HSE run on MnP-type tungsten phosphide, +2% biaxial strain in the (010) plane finished: average DOS within approximately ±0.2 eV of the Fermi level = 0.307 states/eV per atom, strain energy = 19.10 meV/atom, average in-plane stress (tensile positive) = 10.22 GPa
BEEF-vdW run on Mg-Ti-Ta compound MgTi2Ta (No. 65) finished: average DOS within approximately ±0.2 eV of the Fermi level = 1.265 states/eV per atom, mean magnitude of the group velocity on the Fermi surface = 2.371 10⁵ m/s
HSE run on Mg-La-Zn compound Mg2La3Zn (No. 65) finished: average DOS within approximately ±0.2 eV of the Fermi level = 0.893 states/eV per atom
TASK run on La-Y-Ga compound LaY2Ga (No. 123) finished: average DOS within approximately ±0.2 eV of the Fermi level = 0.798 states/eV per atom, mean magnitude of the group velocity on the Fermi surface = 3.665 10⁵ m/s